{"formula": "NaAlAsO4F", "sg": "C2/c", "xc": "DD-r2SCANH", "calculated widest DOS gap near the Fermi level E_F [eV]": 8.167, "calculated energy gap between occupied and unoccupied states [eV]": 8.167}
{"formula": "Sc5CN4(001) surface", "sg": "No. 87", "case": "6.7 Å thick layer", "xc": "DFT (r2SCAN)", "workfunction [eV]": 4.13}
{"formula": "ScZn2", "sg": "P6/mmm", "case": "neutral Zn vacancy, 36-atom cell, Sc-rich", "xc": "mBEEF", "remark": "doubtful: it includes the strain energy of another functional's geometry", "formation enthalpy [eV]": 1.15}
{"formula": "MoTaSSe3", "sg": "No. 156", "case": "neutral tantalum monovacancy (next to 3 S and 3 Se), 48-atom supercell, elemental reference states", "xc": "rVV10", "formation enthalpy [eV]": 3.64}
{"formula": "In2NiPd(110) surface", "sg": "No. 225", "case": "9.0 Å thick layer", "xc": "DFT-PBEsol", "workfunction [eV]": 4.57}
{"formula": "KP", "sg": "P212121", "case": "(100) surface, 15.0 Å film", "xc": "PET-OMAD-S (machine-learned potential)", "surface energy [J/m^2]": 0.41}
{"formula": "Al4GaPAs4(100) surface", "sg": "No. 44", "case": "8.0 Å thick layer", "xc": "HSEsol", "remark": "doubtful: it includes the strain energy of another functional's geometry", "surface energy [J/m^2]": 0.88}
{"formula": "hcp Ru", "sg": "P63/mmc", "case": "Fe substituting for Ru, 1 in 36", "xc": "DFT (r2SCAN)", "substitution energy E_sub [eV]": 0.40}